DFT results

a single Au adatom on Ag(111) under 3% of biaxial tension; transition-state theory on PBEsol with r2SCAN+rVV10's prefactor (remark: not checked against measurements; only a scale, as the barrier is under 3 kT); rate per path of hopping in the easiest direction (250 °C): 1.5e+11 s⁻¹; rate per path of hopping in the easiest direction (400 °C): 2.4e+11 s⁻¹
hexagonal gallium nitride, V_{N}–Mg_{Ga} pair, spin magnetic moments of 0 and 1 μB in charge states +2 and +1, respectively; DFT-HSE06 (remark: one charge is never the lowest (negative U); from an extrapolated curve; such barriers missed their lab check, and real ones can be far lower); classical capture barrier from the configuration-coordinate curves (electron capture at charge +2): 0.50 eV
hydrogen-passivated silicon (110) surface outside the reaction site, reaction SiH2Cl2(g) → SiHCl2* + H* (dissociative adsorption) at two top atoms that face each other across a trough (bare Si and bare Si), surface supercell of 1.25 nm²; rev-vdW-DF2//r2SCAN+rVV10 (remark: r2SCAN+rVV10 missed its lab check on barriers; a barrierless path may exist); activation barrier (from the adsorbed state): -0.04 eV; transition-state energy (relative to the separated reactants): -0.32 eV; reverse barrier: 2.02 eV; overall barrier (largest rise from any state to a later one): 0.00 eV
ordered GeSe0.25S0.75 (space group P-1), Si_{Se} defect, chemically ordered alloy; DD-RSH-CAM (remark: a further charge may be stable; a charge may not be stable); highest stable charge: 4 e
monoclinic HfO2 (space group P21/c), Si on Hf's site next to Sn on Hf's site, charge +1, spin 1/2, about C1 symmetry, nucleus: Hf with 7 O at 2.04 to 2.21 Å, 2.18 Å from the atom with the most spin; r2SCAN on HSE06 geometries (remark: the isotropic part lacks core polarization); isotropic ¹⁷⁷Hf hyperfine coupling a: -17.6 MHz; axial ¹⁷⁷Hf hyperfine coupling b (A∥ = a + 2b): -0.94 MHz
beta-silicon nitride (space group P6_3/m), Ge_{Si}–Ge_{Si} pair, spin magnetic moments of 0 and 1 μB in charge states 0 and -1, respectively; DFT-HSE06 (remark: one charge is never the lowest (negative U); the pair isn't bound at some charges; such energies were too low in their lab check); vertical photoionization energy (electron release from charge -1): 1.93 eV; vertical emission energy if radiative (hole capture at charge -1): 3.83 eV
reaction Ir(EtCp)(chd)* + H* → Ir(chd)* + EtCpH* on Ir(100), EtCpH: 1-ethylcyclopentadiene, chd: 1,3-cyclohexadiene; harmonic transition-state theory on r2SCAN+rVV10//rev-vdW-DF2 (remark: the same calculation in rev-vdW-DF2 missed its lab check on barriers; only an estimate, as no saddle converged); log10 of the backward rate constant in s⁻¹ (300 °C, per site at unit coverages): -18.1
the aqueous cleavage of the Ge-H bond of Ge(GeH3)(SiH3)2-H (a cluster model of SiGe) by HF, 3 further explicit waters, etchant at 1 mol/L, direct path with no adduct; PBE0-D3(BJ)/SMD//B3LYP-D4 (remark: this method missed its lab check; the change with temperature is unreliable; ωB97M-V's barriers for Ge and SiGe are far above those from measured etch rates); log10 of the Eyring rate per bond in s⁻¹ (80 °C, 1 mol/L of etchant): -10.0